{"formula": "Pnma CaZrO3(100) on P42/mnm RuO2(100)", "xc": "r2SCAN+rVV10", "remark": "this method missed its lab check", "bulk static εzz of the film material (z along the film normal)": 28.4, "clamped-ion bulk permittivity of the film material in the film thickness direction": 4.32}
{"formula": "HfNi2Si2 deposited on 3C-SiC(001)", "xc": "DFT (r2SCAN)", "interfacial energy σ [J/m^2]": 2.18}
{"formula": "cubic TiW(100) [bcc (100)]/orthorhombic BiF3(010) interface", "xc": "r2SCAN+rVV10", "remark": "this method failed a lab check: work of separation", "W_sep [J/m^2]": 2.19}
{"formula": "P4/nmm CuMnAs(001) on Pm-3m LaAlO3(100)", "xc": "r2SCAN+rVV10", "shortest interatomic distance across the interface [Å]": 2.01, "interface dipole [eV]": 1.09}
{"formula": "cubic CoGa(110) on cubic K2Se(110)", "xc": "r2SCAN+rVV10 with HSE06 band edges", "remark": "this method failed a lab check: a barrier's change between two metals on one substrate", "electron barrier height [eV]": 1.28, "hole barrier height [eV]": 1.68}
{"formula": "R-3m Th3N4(0001) on P4/nmm ThOS(001)", "xc": "r2SCAN+rVV10", "W_sep [J/m^2]": 0.59, "shortest interatomic distance across the interface [Å]": 2.41, "interface dipole [eV]": -0.65}
{"formula": "amorphous Nb0.7Si0.3O2.35/InAlAs2", "xc": "dielectric-dependent PBE0", "remark": "a learned potential made the glass; this method failed its lab check", "theoretical insulator band gap [eV]": 5.713}
{"formula": "tetragonal CuAl2(101) on hexagonal ZnS(10-10) [4H polytype]", "xc": "r2SCAN+rVV10 with HSE06 band edges", "remark": "this method failed a lab check: a barrier's change between two metals on one substrate", "electron barrier height [eV]": 1.49, "hole barrier height [eV]": 1.95}
{"formula": "tetragonal AlInP2(100) [zincblende (110)]/cubic Si(110) interface, fit 3", "xc": "r2SCAN+rVV10 with HSE06 band edges", "remark": "not checked against measurements", "barrier height for holes going from AlInP2 to Si [eV]": -0.57, "barrier height for electrons going from Si to AlInP2 [eV]": 0.50}
{"formula": "WO3(010) (monoclinic tungsten trioxide structure)/Rh(111) interface", "xc": "r2SCAN+rVV10", "remark": "this method failed a lab check: a work of adhesion's change between two substrates", "W_sep [J/m^2]": 0.80, "work of adhesion (lesser of the work of separation and twice the metal surface energy) [J/m^2]": 0.80, "wetting angle θ [degrees]": 134}
{"formula": "Te in place of Si at the interface of NiSi(100) on Si(111)", "case": "0.65×10¹⁴ per cm²", "xc": "DFT (r2SCAN)", "remark": "the contact is strongly strained; the reference site may not be converged; an idealized interface; this method failed its lab check", "interface segregation energy E_seg with respect to bulk Si [eV]": -1.47, "ΔE_seg (NiSi bulk → interface) [eV]": -1.31}
{"formula": "Zn(0001) on MgWO4(010) (wolframite structure)", "xc": "r2SCAN+rVV10 with HSE06 band edges", "electron barrier height [eV]": 0.96}
{"formula": "ThO2(110) (fluorite structure)/V(110) interface", "xc": "r2SCAN+rVV10 with HSE06 band edges", "electron barrier height [eV]": 1.59}
{"formula": "C49 ZrSi2(021)/tetragonal AlInP2(112) [zincblende (110)] interface", "xc": "r2SCAN+rVV10", "remark": "this method failed a lab check: work of separation", "W_sep [J/m^2]": 1.33}
{"formula": "tetragonal AlInP2(001) [zincblende (100)]/tetragonal ZnSnAs2(100) interface, fit 4", "xc": "hybrid DFT (HSE06)", "remark": "not checked against measurements", "barrier height for holes going from AlInP2 to ZnSnAs2 [eV]": -0.81, "barrier height for electrons going from ZnSnAs2 to AlInP2 [eV]": 0.71}
{"formula": "hexagonal Ru(0001) on monoclinic Nb2O5(100)", "xc": "r2SCAN+rVV10 with HSE06 band edges", "remark": "this method failed a lab check: a barrier's change between two metals on one substrate", "electron barrier height [eV]": 0.42, "hole barrier height [eV]": 3.69}
{"formula": "Ta3Ba/amorphous SiO2 stack", "xc": "DFT (r2SCAN)", "remark": "a learned potential made the glass", "EWF [eV]": 3.007, "metal work function after separation from the dielectric [eV]": 2.188, "unrelaxed work of adhesion [J/m^2]": 1.754}
{"formula": "crystalline Zr3TaN4/amorphous ZrO2 stack", "xc": "r2SCAN with HSE06 band edges", "remark": "a learned potential made the glass; doubtful", "hole barrier height [eV]": 4.34}
{"formula": "CaGe2 on 4H-SiC(0001)", "xc": "DFT (r2SCAN)", "interfacial energy σ [J/m^2]": 1.55}
{"formula": "cubic SrHg(110)/orthorhombic Al2TiO5(010) interface", "xc": "r2SCAN+rVV10", "remark": "this method failed a lab check: work of separation", "W_sep [J/m^2]": 1.09}
{"formula": "SiC(110) (zinc blende structure)/Pt(001) interface", "xc": "r2SCAN+rVV10", "interfacial distance [Å]": 1.77}
{"formula": "AlAs1−xPx (x = 0.8125)/AlxGa1−xP (x = 0.0625) interface on GaP(001)", "xc": "HSE06 with spin–orbit coupling", "barrier height for electrons going from AlAs0.1875P0.8125 to Al0.0625Ga0.9375P [eV]": 0.583, "barrier height for holes going from AlAs0.1875P0.8125 to Al0.0625Ga0.9375P [eV]": -0.387, "theoretical energy gap of AlAs0.1875P0.8125 [eV]": 2.029, "theoretical energy gap of Al0.0625Ga0.9375P [eV]": 2.225}
{"formula": "In0.875Al0.125As/In0.3125Al0.6875As0.875Sb0.125 on InP(001)", "xc": "HSE06 with spin–orbit coupling", "barrier height for electrons going from In0.875Al0.125As to In0.3125Al0.6875As0.875Sb0.125 [eV]": 0.755, "barrier height for holes going from In0.875Al0.125As to In0.3125Al0.6875As0.875Sb0.125 [eV]": 0.181, "theoretical energy gap of In0.875Al0.125As [eV]": 0.600, "theoretical energy gap of In0.3125Al0.6875As0.875Sb0.125 [eV]": 1.535}
{"formula": "MoN(10−11) (δ-MoN structure)/Re(0001) interface", "xc": "r2SCAN+rVV10", "W_sep [J/m^2]": 4.74, "work of adhesion (lesser of the work of separation and twice the metal surface energy) [J/m^2]": 4.74, "wetting angle θ [degrees]": 61, "interfacial distance [Å]": 2.00}